Simulation summary

Calculations on Y2Au/AlN(10-10) with r2SCAN with HSE06 band edges (remark: this method failed its lab check) yield an electron Schottky barrier of 2.82 eV and a hole Schottky barrier of 2.78 eV.